## AlAsO4 (I-4), at a temperature of 300 K
DFT-r2SCAN results
median heat-carrier speed: 3.6 km/s

## NbO12P4 (C2/c), at a temperature of 300 K
DFT-r2SCAN results
κ-weighted median phonon group velocity for transport along the least conductive direction: 1.9 km/s
median heat-carrier lifetime in the least thermally conductive direction: 5.3 ps

## Sr2BN2I (P21/m), at 600 K
DFT-r2SCAN results
κ-weighted median phonon group velocity for transport along the least conductive direction: 1.1 km/s

## rhombohedral graphite (C), at a temperature of 600 K
r²SCAN+rVV10 results
v_median of heat carriers along the axis of largest κ: 10 km/s
κ-weighted median phonon lifetime for transport along the most conductive direction: 3.4 ps

## B12BaH12 (P31c), at a temperature of 300 K
DFT-r2SCAN results
median heat-carrier speed: 2.2 km/s

## C2ILaO6 (C2/c), at a temperature of 300 K
DFT-r2SCAN results
v_median of heat carriers along the axis of largest κ: 2.4 km/s
κ-weighted median phonon lifetime for transport along the most conductive direction: 6.6 ps

## Cr3O8Rb (C2/m), at a temperature of 300 K
r²SCAN+U results
κ-weighted median phonon group velocity for transport along the least conductive direction: 1.6 km/s
median heat-carrier lifetime in the least thermally conductive direction: 4.5 ps

## Fe(SO4)F (C2/c), at 300 K
r²SCAN+U results
κ-weighted median phonon group velocity for transport along the least conductive direction: 1.7 km/s
median heat-carrier lifetime in the least thermally conductive direction: 4.7 ps

## F2O6S2Zn (P-3), at a temperature of 300 K
r²SCAN+rVV10 results
v_median of heat carriers along the axis of largest κ: 1.9 km/s
κ-weighted median phonon lifetime for transport along the most conductive direction: 3.6 ps

## BBrN2Sr2 (R-3m), at a temperature of 300 K
DFT-r2SCAN results
κ-weighted median phonon group velocity for transport along the least conductive direction: 1.5 km/s
median heat-carrier lifetime in the least thermally conductive direction: 15 ps

## O3PdS (P21/m), at a temperature of 600 K
r²SCAN+rVV10 results
v_median of heat carriers along the axis of largest κ: 3.0 km/s
κ-weighted median phonon lifetime for transport along the most conductive direction: 2.5 ps

## Au3Nd3Sb4 (I-43d), at a temperature of 300 K
r²SCAN+rVV10 results
median heat-carrier speed: 2.0 km/s